DFT results

Q: What does phonons alone in r²SCAN, at 300 K give for Zr<sub>6</sub>N<sub>5</sub> (space group C2/m)?
A: The electronic mean free path ℓ at T = 300 K calculated with r²SCAN is 4.2 nm.